Formula; System; Functional; Result
the reactant complex of the gas-phase ligand exchange NbCl5 + SiH3N(CH3)2 → Nb(N(CH3)2)Cl4 + SiH3Cl; singlet; ωB97X-D3(BJ); "Nb-Cl distance (bond that the reaction breaks) 2.33 Å; Nb-Cl Mayer bond order (bond that the reaction breaks) 1.08; Si-N distance (bond that the reaction breaks) 1.80 Å; Si-N Mayer bond order (bond that the reaction breaks) 0.85; Nb-N distance (bond that the reaction forms) 2.44 Å; Nb-N Mayer bond order (bond that the reaction forms) 0.33"
NbCl5 + SiH2Cl2 → Nb(SiHCl2)Cl4 + HCl silylation transition state in the gas phase; singlet path; ωB97X-D3(BJ); "Nb-Cl distance (breaking bond) 2.74 Å; Nb-Cl Mayer bond order (breaking bond) 0.54; H-Si distance (breaking bond) 1.82 Å; H-Si Mayer bond order (breaking bond) 0.23; Nb-Si distance (forming bond) 2.72 Å; Nb-Si Mayer bond order (forming bond) 0.66"
bimolecular gas-phase exchange NbF5 + Al(CH3)2Cl → NbClF4 + Al(CH3)2F; -; ωB97X-D3(BJ); "Nb-Cl distance (new bond in the first product) 2.25 Å; Nb-Cl Mayer bond order (new bond in the first product) 1.12; Hirshfeld charge on the Nb in the first product 1.06 e; Al-F distance (new bond in the second product) 1.67 Å; Al-F Mayer bond order (new bond in the second product) 1.06; Hirshfeld charge on the Al in the second product 0.65 e"
post-reactive complex for NbCl5 + AlH(CH3)2 → NbHCl4 + Al(CH3)2Cl (ligand exchange, gas phase); singlet; ωB97X-D3(BJ); "Nb-Cl distance (bond that the reaction breaks) 2.55 Å; Nb-Cl Mayer bond order (bond that the reaction breaks) 0.62; Al-H distance (bond that the reaction breaks) 2.95 Å; Al-H Mayer bond order (bond that the reaction breaks) 0.00; Nb-H distance (bond that the reaction forms) 1.72 Å; Nb-H Mayer bond order (bond that the reaction forms) 0.94"